Task: estimate the PET-OMat-S (machine-learned potential) result for InGaPSb [R3m] (on the lattice of InGaAsSb) (remark: without LO-TO splitting).
Answer: top optical phonon 293 cm⁻¹

Q: What does PBE give for hexagonal Al₃Ir₂Mn₃ [P-6m2] (+1% uniaxial strain along [0001])?
A: The net moment is 1.26 μB per atom.

Q: What does PBEsol give for Cd2STe [P3m1]?
A: The density is 5.499 g/cm³, the mean distance to the nearest neighbour is 2.592 Å, the lattice constant a is 4.338 Å, the lattice constant c is 7.126 Å and the mean distance from the Cd site to its 4 nearest neighbours is 2.668 Å.

Task: estimate the PET-OMat-S (machine-learned potential) result for MgZnNI [R3m].
Answer: lowest optical phonon at the zone centre (negative if imaginary) 39.16 cm⁻¹

Task: estimate the PBEsol result for tetragonal SnZnSb₂ [I-42d] (-1.2% biaxial strain in the (001) plane).
Answer: energy relative to the unstrained cell 2.043 meV/atom and mean in-plane stress, positive in tension -0.867 GPa

Q: What does PBEsol give for ScTaIn2 [Cmmm]?
A: The volume is 19.9 Å³ per atom.

Q: What does PET-MAD-S 1.6 (machine-learned potential) give for orthorhombic HgMg₃STe₃ [Pmm2]?
A: The volume is 31.4 Å³ per atom.

Task: estimate the PBE+U result for tetragonal Cr₃YSr₂O₈ [P4/mmm].
Answer: energy of formation -2.82 eV per atom

Q: What does PBEsol give for HfZrTi2O8 [Pmm2]?
A: The lattice constant a is 3.456 Å, the lattice constant b is 3.496 Å, the lattice constant c is 10.27 Å, the density is 6.602 g/cm³, the mean distance to the nearest neighbour is 1.979 Å and the shortest distance from Hf to its first shell of neighbours is 2.011 Å.

Q: What does PBEsol give for cubic PtScSb [F-43m] (on the lattice of YPtSb)?
A: The mean distance to the nearest neighbour is 2.828 Å and the mean distance from the Sc site to its 4 nearest neighbours is 2.828 Å.

Task: estimate the HSE06@PBE result for SnSi3O8 [Immm] (-2% biaxial strain in the (001) plane).
Answer: calculated band gap 5.78 eV

Q: What does MACE-MPA-0 (machine-learned potential) give for tetragonal Ga₂FeLaO₆ [I-42m] (remark: without LO-TO splitting)?
A: The top optical phonon is 721 cm⁻¹.